Calculated properties

Calculations on an O atom (neighbours Ga at 1.93 Å (which has 4 O), Zn at 1.97 Å (4 O), Zn at 2.01 Å (4 O), In at 2.33 Å (4 O); 3.27 Å from the defect) at an O vacancy holding one H (charge 0; as H on metal; the missing O was bonded to 1 In, 1 Ga and 1 Zn; nearest metals Ga at 1.9 Å, Zn at 2.3 Å, In at 2.3 Å, Zn at 2.7 Å and In at 3.2 Å) in amorphous InGaZnO4 with a low mass density of 5.24 g cm⁻³ with LAK on r2SCAN geometries (remark: a learned potential made the glass; it may ionize in a larger cell; this form is never the stable one in HSE06) yield a net s spin on the atom (in its PAW sphere) of 0.013 electrons and a net p spin on the atom (in its PAW sphere) of 0.067 electrons.